compound & case & method & remark & E$_{ea}$ relative to the bulk conduction-band edge (positively polarised face) [eV] & E$_{ea}$ relative to the bulk conduction-band edge (negatively polarised face) [eV] \\
\hline
a free-standing (111) film of 5 cation layers cut from cubic P-43m HfO2 & at -3% biaxial strain, bare, held to its symmetry & one-shot HSE06 on r²SCAN+rVV10 orbitals and geometries & not checked against measurements; keeps its phase only while its symmetry is held; the k-mesh can miss a band edge & 1.97 & 2.55 \\